Simulation summary

We ran PBEsol + harmonic transition-state theory on rescaled r2SCAN geometries and vibrations on F migration by the interstitial mechanism in MoN (Pnma) (in the fastest direction, along [010]) (remark: not checked against measurements; the small cell strains the saddle, raising its energy; most of the impurity would be trapped at vacancies, so a measured diffusivity would be lower) and found that its log10 of the diffusion coefficient in m²/s at 100 °C is -30.5, its log10 of the diffusion coefficient in m²/s at 400 °C is -19.8, its log10 of the diffusion coefficient in m²/s at 800 °C is -14.8, its activation energy for diffusion from the Arrhenius slope at 400 °C is 1.79 eV and its common logarithm of the diffusion frequency factor D₀ in m²/s at 400 °C is -6.4. When diffusion of interstitial P in CW (P-6m2) (at rest P takes a site of C and pushes that atom out, in the slowest direction, along [001]) is calculated with r2SCAN + harmonic transition-state theory (remark: not checked against measurements; the small cell strains the interstitial, raising its energy; the small cell strains the saddle, raising its energy; the barrier within one plane is at rougher settings; one saddle of the network is mostly a move of host atoms, with an assumed prefactor; one hop wasn't confirmed by a DFT saddle, so a barrier may be higher; most of the impurity would be trapped at vacancies, so a measured diffusivity would be lower), the log10 of the diffusion coefficient in m²/s at 100 °C is -66.8, the log10 of the diffusion coefficient in m²/s at 400 °C is -40.1, the log10 of the diffusion coefficient in m²/s at 800 °C is -27.7, the activation energy for diffusion from the Arrhenius slope at 400 °C is 4.44 eV and the common logarithm of the diffusion frequency factor D₀ in m²/s at 400 °C is -6.9. We ran r2SCAN+rVV10 + harmonic transition-state theory on rescaled r2SCAN geometries and vibrations on diffusion of interstitial I in HfN (Fm-3m) (at rest I takes a site of N and pushes that atom out) (remark: not checked against measurements; the lowest interstitial has a host atom off its site, which may take a high barrier to reach; the small cell strains the interstitial, raising its energy; the small cell strains the saddle, raising its energy; a lower path may have been missed; most of the impurity would be trapped at vacancies, so a measured diffusivity would be lower; reaching this path from the most stable site may cost more) and found that its log10 of the diffusion coefficient in m²/s at 100 °C is -55.6, its log10 of the diffusion coefficient in m²/s at 400 °C is -34.0, its log10 of the diffusion coefficient in m²/s at 800 °C is -24.0, its activation energy for diffusion from the Arrhenius slope at 400 °C is 3.59 eV and its common logarithm of the diffusion frequency factor D₀ in m²/s at 400 °C is -7.1. When diffusion of interstitial P in Si2Ta (P6222) (on the way P takes a site of Si and pushes that atom out, in the fastest direction, along [001]) is calculated with r2SCAN+rVV10 + harmonic transition-state theory on rescaled r2SCAN geometries and vibrations (remark: not checked against measurements; one saddle of the network is mostly a move of host atoms, with an assumed prefactor; most of the impurity would be trapped at vacancies, so a measured diffusivity would be lower), the log10 of the diffusion coefficient in m²/s at 100 °C is -17.0, the log10 of the diffusion coefficient in m²/s at 400 °C is -12.3, the log10 of the diffusion coefficient in m²/s at 800 °C is -10.1, the activation energy for diffusion from the Arrhenius slope at 400 °C is 0.78 eV and the common logarithm of the diffusion frequency factor D₀ in m²/s at 400 °C is -6.4. When diffusion of interstitial Br in AlN2Ti (I41/amd) (at rest Br takes a site of N and pushes that atom out, in the slowest direction, along [001]) is calculated with RPBE + harmonic transition-state theory on rescaled r2SCAN geometries and vibrations (remark: not checked against measurements; the small cell strains the interstitial, raising its energy; the small cell strains the saddle, raising its energy; one saddle of the network is mostly a move of host atoms, with an assumed prefactor; a lower path may have been missed; most of the impurity would be trapped at vacancies, so a measured diffusivity would be lower), the log10 of the diffusion coefficient in m²/s at 100 °C is -62.4, the log10 of the diffusion coefficient in m²/s at 400 °C is -37.5, the log10 of the diffusion coefficient in m²/s at 800 °C is -26.0, the activation energy for diffusion from the Arrhenius slope at 400 °C is 4.13 eV and the common logarithm of the diffusion frequency factor D₀ in m²/s at 400 °C is -6.6. When diffusion of interstitial Cl in Al3Ni2 (P-3m1) (in the slowest direction, along [001]) is calculated with PBEsol + harmonic transition-state theory on rescaled r2SCAN geometries and vibrations (remark: not checked against measurements; the lowest interstitial has a host atom off its site, which may take a high barrier to reach; in the undisturbed crystal it would dissolve less, bind to vacancies much more strongly and perhaps move faster; the barrier for three-dimensional diffusion is at rougher settings; one hop wasn't confirmed by a DFT saddle, so a barrier may be higher; reaching this path from the most stable site may cost more), the log10 of the diffusion coefficient in m²/s at 100 °C is -47.5, the log10 of the diffusion coefficient in m²/s at 400 °C is -29.0, the log10 of the diffusion coefficient in m²/s at 800 °C is -20.4, the activation energy for diffusion from the Arrhenius slope at 400 °C is 3.07 eV and the common logarithm of the diffusion frequency factor D₀ in m²/s at 400 °C is -6.0. We ran r2SCAN+rVV10 + harmonic transition-state theory on rescaled r2SCAN geometries and vibrations on diffusion of interstitial Ar in Si2Ti (Fddd) (at rest Ar takes a site of Si and pushes that atom out, with a the shortest axis and c the longest, in the fastest direction, along [001]) (remark: not checked against measurements; the small cell strains the interstitial, raising its energy; the small cell strains the saddle, raising its energy; one saddle of the network is mostly a move of host atoms, with an assumed prefactor; an unconverged hop may be higher; a lower path may have been missed; most of the impurity would be trapped at vacancies, so a measured diffusivity would be lower) and found that its log10 of the diffusion coefficient in m²/s at 100 °C is -21.1, its log10 of the diffusion coefficient in m²/s at 400 °C is -14.9, its log10 of the diffusion coefficient in m²/s at 800 °C is -12.1, its activation energy for diffusion from the Arrhenius slope at 400 °C is 1.01 eV and its common logarithm of the diffusion frequency factor D₀ in m²/s at 400 °C is -7.3. We ran RPBE + harmonic transition-state theory on rescaled r2SCAN geometries and vibrations on diffusion of interstitial He in NW (Pm-3m) (remark: not checked against measurements; one saddle of the network is mostly a move of host atoms, with an assumed prefactor; a lower path may have been missed) and found that its log10 of the diffusion coefficient in m²/s at 100 °C is -69.9, its log10 of the diffusion coefficient in m²/s at 400 °C is -41.2, its log10 of the diffusion coefficient in m²/s at 800 °C is -27.9, its activation energy for diffusion from the Arrhenius slope at 400 °C is 4.77 eV and its common logarithm of the diffusion frequency factor D₀ in m²/s at 400 °C is -5.5. When diffusion of interstitial B in Al3Nb (I4/mmm) (in the slowest direction, nearly isotropic) is calculated with RPBE + harmonic transition-state theory on rescaled r2SCAN geometries and vibrations (remark: not checked against measurements), the log10 of the diffusion coefficient in m²/s at 100 °C is -35.2, the log10 of the diffusion coefficient in m²/s at 400 °C is -21.8, the log10 of the diffusion coefficient in m²/s at 800 °C is -15.7, the activation energy for diffusion from the Arrhenius slope at 400 °C is 2.17 eV and the common logarithm of the diffusion frequency factor D₀ in m²/s at 400 °C is -5.6. When diffusion of interstitial B in Hf (P63/mmc) (in the slowest direction, along [001]) is calculated with RPBE + harmonic transition-state theory on rescaled r2SCAN geometries and vibrations (remark: the same calculation in r2SCAN missed its lab check on diffusivities), the log10 of the diffusion coefficient in m²/s at 100 °C is -34.4, the log10 of the diffusion coefficient in m²/s at 400 °C is -21.6, the log10 of the diffusion coefficient in m²/s at 800 °C is -15.7, the activation energy for diffusion from the Arrhenius slope at 400 °C is 2.12 eV and the common logarithm of the diffusion frequency factor D₀ in m²/s at 400 °C is -5.7. We ran RPBE + harmonic transition-state theory on rescaled r2SCAN geometries and vibrations on a single O atom inserted into amorphous W4N (mean over cells, no tunneling) (remark: not checked against measurements; a site's energy may be too low, if the glass itself settled; a most stable site has a host atom moved to another place, and a lower one may have been missed; the glass itself settled at a site, which makes this unsure; a cell of the glass isn't fully settled; the settled glass's own saddles weren't calculated, which makes the barrier unsure; the search's rougher settings may have chosen the wrong site or path; for H in metallic glasses such barriers are mostly above the measured ones; a learned potential made the glass; may be off by several orders of magnitude) and found that its log₁₀ D (D in m²/s) at 25 °C is -42.5, its log₁₀ D (D in m²/s) at 100 °C is -35.3 and its log₁₀ D (D in m²/s) at 400 °C is -22.5. When an extra O atom in amorphous Cu50Zr50 (mean over cells, no tunneling) is calculated with r2SCAN + harmonic transition-state theory (remark: not checked against measurements; a site's energy may be too low, if the glass itself settled; a most stable site has a host atom moved to another place, and a lower one may have been missed; for H in metallic glasses such barriers are mostly above the measured ones; a learned potential made the glass; may be off by several orders of magnitude), the log₁₀ D (D in m²/s) at 25 °C is -38.5, the log₁₀ D (D in m²/s) at 100 °C is -32.1 and the log₁₀ D (D in m²/s) at 400 °C is -20.8. When diffusion of interstitial C in Ta (P42/mnm) (in the slowest direction, nearly isotropic) is calculated with PBEsol + harmonic transition-state theory on rescaled r2SCAN geometries and vibrations (remark: the same calculation in r2SCAN missed its lab check on diffusivities), the log10 of the diffusion coefficient in m²/s at 100 °C is -19.8, the log10 of the diffusion coefficient in m²/s at 400 °C is -13.6, the log10 of the diffusion coefficient in m²/s at 800 °C is -10.9, the activation energy for diffusion from the Arrhenius slope at 400 °C is 0.99 eV and the common logarithm of the diffusion frequency factor D₀ in m²/s at 400 °C is -6.2. When diffusion of interstitial N in AlCTa2 (P63/mmc) (in the slowest direction, along [001]) is calculated with r2SCAN+rVV10 + harmonic transition-state theory on rescaled r2SCAN geometries and vibrations (remark: not checked against measurements; one saddle of the network is mostly a move of host atoms, with an assumed prefactor), the log10 of the diffusion coefficient in m²/s at 100 °C is -93.8, the log10 of the diffusion coefficient in m²/s at 400 °C is -54.3, the log10 of the diffusion coefficient in m²/s at 800 °C is -35.9, the activation energy for diffusion from the Arrhenius slope at 400 °C is 6.57 eV and the common logarithm of the diffusion frequency factor D₀ in m²/s at 400 °C is -5.1. When diffusion of interstitial He in Pd2Si (P-62m) (in the fastest direction, within the (001) plane) is calculated with PBEsol + harmonic transition-state theory on rescaled r2SCAN geometries and vibrations (remark: not checked against measurements), the log10 of the diffusion coefficient in m²/s at 100 °C is -26.9, the log10 of the diffusion coefficient in m²/s at 400 °C is -17.7, the log10 of the diffusion coefficient in m²/s at 800 °C is -13.4, the activation energy for diffusion from the Arrhenius slope at 400 °C is 1.52 eV and the common logarithm of the diffusion frequency factor D₀ in m²/s at 400 °C is -6.3. When an extra Br atom in amorphous TiSi (mean over cells, no tunneling) is calculated with PBEsol + harmonic transition-state theory on rescaled r2SCAN geometries and vibrations (remark: not checked against measurements; a site's energy may be too low, if the glass itself settled; a most stable site has a host atom moved to another place, and a lower one may have been missed; a saddle's energy may be too low, if the glass itself settled; an unconverged hop may be higher; the chain of hops may not join up in DFT; mostly host atoms move at a saddle, so the prefactor is poor; for H in metallic glasses such barriers are mostly above the measured ones; a learned potential made the glass; may be off by several orders of magnitude), the log₁₀ D (D in m²/s) at 25 °C is -57.9, the log₁₀ D (D in m²/s) at 100 °C is -47.7 and the log₁₀ D (D in m²/s) at 400 °C is -29.6. We ran RPBE + harmonic transition-state theory on rescaled r2SCAN geometries and vibrations on Cl migration by the interstitial mechanism in TiC (Fm-3m) (at rest Cl takes a site of C and pushes that atom out) (remark: not checked against measurements; the lowest interstitial has a host atom off its site, which may take a high barrier to reach; the small cell strains the saddle, raising its energy; a lower path may have been missed; most of the impurity would be trapped at vacancies, so a measured diffusivity would be lower) and found that its log10 of the diffusion coefficient in m²/s at 100 °C is -75.5, its log10 of the diffusion coefficient in m²/s at 400 °C is -44.7, its log10 of the diffusion coefficient in m²/s at 800 °C is -30.5, its activation energy for diffusion from the Arrhenius slope at 400 °C is 5.11 eV and its common logarithm of the diffusion frequency factor D₀ in m²/s at 400 °C is -6.5. When diffusion of interstitial H in NbSi2 (P6222) (no tunneling, in the slowest direction, within the (001) plane) is calculated with PBEsol + harmonic transition-state theory on rescaled r2SCAN geometries and vibrations (remark: not checked against measurements), the log10 of the diffusion coefficient in m²/s at 100 °C is -13.0, the log10 of the diffusion coefficient in m²/s at 400 °C is -10.1, the log10 of the diffusion coefficient in m²/s at 800 °C is -8.7, the activation energy for diffusion from the Arrhenius slope at 400 °C is 0.50 eV and the common logarithm of the diffusion frequency factor D₀ in m²/s at 400 °C is -6.4. We ran r2SCAN + harmonic transition-state theory on a single Ar atom inserted into amorphous Ta4N5 (mean over cells, no tunneling) (remark: not checked against measurements; a cell of the glass isn't fully settled; the settled glass's own saddles weren't calculated, which makes the barrier unsure; a most stable site has a host atom moved to another place, and a lower one may have been missed; mostly host atoms move at a saddle, so the prefactor is poor; leaves out a cell with no converged saddle; for H in metallic glasses such barriers are mostly above the measured ones; a learned potential made the glass; may be off by several orders of magnitude) and found that its log₁₀ D (D in m²/s) at 25 °C is -92.9, its log₁₀ D (D in m²/s) at 100 °C is -75.7 and its log₁₀ D (D in m²/s) at 400 °C is -45.2. We ran PBEsol + harmonic transition-state theory on rescaled r2SCAN geometries and vibrations on B migration by the interstitial mechanism in IrO2 (P42/mnm) (in the fastest direction, along [001]) (remark: not checked against measurements; most of the impurity would be trapped at vacancies, so a measured diffusivity would be lower) and found that its log10 of the diffusion coefficient in m²/s at 100 °C is -25.9, its log10 of the diffusion coefficient in m²/s at 400 °C is -17.1, its log10 of the diffusion coefficient in m²/s at 800 °C is -12.9, its activation energy for diffusion from the Arrhenius slope at 400 °C is 1.47 eV and its common logarithm of the diffusion frequency factor D₀ in m²/s at 400 °C is -6.0. We ran RPBE + harmonic transition-state theory on rescaled r2SCAN geometries and vibrations on an extra B atom in amorphous Ti35Si22N43 (mean over cells, no tunneling) (remark: not checked against measurements; a most stable site has a host atom moved to another place, and a lower one may have been missed; an unconverged hop may be higher; for H in metallic glasses such barriers are mostly above the measured ones; a learned potential made the glass; may be off by several orders of magnitude) and found that its log₁₀ D (D in m²/s) at 25 °C is -41.0, its log₁₀ D (D in m²/s) at 100 °C is -34.1 and its log₁₀ D (D in m²/s) at 400 °C is -21.8. We ran PBEsol + harmonic transition-state theory on rescaled r2SCAN geometries and vibrations on diffusion of interstitial B in N5Ta4 (I4/m) (in the fastest direction, along [001]) (remark: not checked against measurements; the barrier for three-dimensional diffusion is at rougher settings; one hop wasn't confirmed by a DFT saddle, so a barrier may be higher; a lower path may have been missed; most of the impurity would be trapped at vacancies, so a measured diffusivity would be lower) and found that its log10 of the diffusion coefficient in m²/s at 100 °C is -44.8, its log10 of the diffusion coefficient in m²/s at 400 °C is -27.4, its log10 of the diffusion coefficient in m²/s at 800 °C is -19.4, its activation energy for diffusion from the Arrhenius slope at 400 °C is 2.88 eV and its common logarithm of the diffusion frequency factor D₀ in m²/s at 400 °C is -5.9. We ran PBEsol + harmonic transition-state theory on rescaled r2SCAN geometries and vibrations on diffusion of interstitial He in Pd (Fm-3m) (remark: not checked against measurements; run without spin, though r2SCAN would give the crystal moments; rough, as the barrier is comparable to kT; most of the impurity would be trapped at vacancies, so a measured diffusivity would be lower) and found that its log10 of the diffusion coefficient in m²/s at 100 °C is -8.1, its log10 of the diffusion coefficient in m²/s at 400 °C is -8.0, its log10 of the diffusion coefficient in m²/s at 800 °C is -8.0, its activation energy for diffusion from the Arrhenius slope at 400 °C is 0.00 eV and its common logarithm of the diffusion frequency factor D₀ in m²/s at 400 °C is -8.0. When diffusion of interstitial H in MoSi2 (I4/mmm) (no tunneling, in the fastest direction, within the (001) plane) is calculated with r2SCAN + harmonic transition-state theory (remark: not checked against measurements), the log10 of the diffusion coefficient in m²/s at 100 °C is -11.2, the log10 of the diffusion coefficient in m²/s at 400 °C is -8.9, the log10 of the diffusion coefficient in m²/s at 800 °C is -7.8, the activation energy for diffusion from the Arrhenius slope at 400 °C is 0.38 eV and the common logarithm of the diffusion frequency factor D₀ in m²/s at 400 °C is -6.0.